Simulation summary

DFT-r2SCAN run on Ir in #225, Cu_Ir + C_i defect complex, supercell, N_sites = 108 finished: Cu–C interatomic distance (most energetically favourable geometry identified) = 2.04 Å